Compound	System	Theory	Remark	Result
Ni impurity at the (111) Σ7 twist grain boundary in fcc Cu	solute coverage 0.86 atoms/nm²	DFT-PBEsol	the same calculation in r2SCAN missed its lab check; the solute's site lies off the boundary plane	minimum segregation energy over all sites, relative to the most stable bulk Cu site (negative if bound) 0.02 eV
H diffusion along the Cu(111)/Si-terminated 3C-SiC(111) coincidence interface	13:9 lattice match, 13.9° rotation, strains of -1.4% and -1.4% in SiC	RPBE	the same calculation in r2SCAN missed its lab check; an idealized interface	energy change on segregation from the lowest-energy site in bulk Cu (negative if energetically favourable) -0.15 eV